r²SCAN predicts that a neutral missing P atom (V_P) (next to 1 Ga and 3 In) in orthorhombic indium gallium phosphide In5GaP6 (C222) (24-atom simulation cell) has an avg. 1NN radial relaxation around the defect (+ outward, − inward) of -0.132 angstrom and a maximum atomic displacement in the host lattice of 0.603 angstrom.

r²SCAN gives a neutral missing Ti atom (V_Ti) (site 3 of 5) in monoclinic zirconium titanium carbide ZrTi7C4 (Pm) (36-atom simulation cell) an avg. 1NN radial relaxation around the defect (+ outward, − inward) of 0.132 angstrom and a maximum atomic displacement in the host lattice of 0.201 angstrom.

r²SCAN gives a neutral Mg-on-Al antisite defect (Mg_Al) (4-fold site) in orthorhombic barium magnesium aluminum silicide BaMgAl2Si (Imm2) (25-atom simulation cell) an avg. 1NN radial relaxation around the defect (+ outward, − inward) of 0.079 angstrom and a maximum atomic displacement in the host lattice of 0.091 angstrom.

r²SCAN gives a neutral missing W atom (V_W) (site 1 of 2) in orthorhombic intermetallic W2Ir5Pt (Amm2) (32-atom simulation cell) an avg. 1NN radial relaxation around the defect (+ outward, − inward) of 0.002 angstrom and a maximum atomic displacement in the host lattice of 0.045 angstrom.

r²SCAN predicts that a neutral Pd-on-Ga antisite defect (Pd_Ga) (4-fold site) in orthorhombic intermetallic SrPdAuGa2 (Cmme) (30-atom simulation cell) has an avg. 1NN radial relaxation around the defect (+ outward, − inward) of 0.124 angstrom and a maximum atomic displacement in the host lattice of 0.203 angstrom.

r²SCAN predicts that a neutral missing Pd atom (V_Pd) in tetragonal intermetallic TaPd2Cu (I4/mmm) (32-atom simulation cell) has an avg. 1NN radial relaxation around the defect (+ outward, − inward) of -0.041 angstrom and a maximum atomic displacement in the host lattice of 0.056 angstrom.

r²SCAN gives a neutral Cu-on-Pt antisite defect (Cu_Pt) in tetragonal intermetallic RuPt2CuAl2 (P-4m2) (24-atom simulation cell) an avg. 1NN radial relaxation around the defect (+ outward, − inward) of -0.050 angstrom and a maximum atomic displacement in the host lattice of 0.134 angstrom.

r²SCAN predicts that a neutral Zn-on-Cu antisite defect (Zn_Cu) in tetragonal intermetallic Ru2CuZn9 (P4/mmm) (48-atom simulation cell) has an avg. 1NN radial relaxation around the defect (+ outward, − inward) of 0.027 angstrom and a maximum atomic displacement in the host lattice of 0.030 angstrom.

r²SCAN gives a neutral missing Ga atom (V_Ga) in hexagonal zirconium gallium nitride Zr4GaN3 (P6_3/mmc) (48-atom simulation cell) an avg. 1NN radial relaxation around the defect (+ outward, − inward) of -0.021 angstrom and a maximum atomic displacement in the host lattice of 0.085 angstrom.

GGA-PBEsol predicts that a neutral missing Ag atom (V_Ag) in rhombohedral silver chromium tantalum sulfide Ag2Cr3TaS8 (R-3m) (28-atom simulation cell) has an avg. 1NN radial relaxation around the defect (+ outward, − inward) of -0.123 angstrom and a maximum atomic displacement in the host lattice of 0.315 angstrom.

r²SCAN gives a neutral missing O atom (V_O) (site 4 of 8) in triclinic magnesium cadmium zinc oxide Mg4CdZn3O8 (P1) (32-atom simulation cell) an avg. 1NN radial relaxation around the defect (+ outward, − inward) of -0.171 angstrom and a maximum atomic displacement in the host lattice of 0.522 angstrom.

r²SCAN gives a neutral missing As atom (V_As) in tetragonal palladium copper arsenide Pd4Cu3As (I4/mmm) (32-atom simulation cell) an avg. 1NN radial relaxation around the defect (+ outward, − inward) of -0.009 angstrom and a maximum atomic displacement in the host lattice of 0.145 angstrom.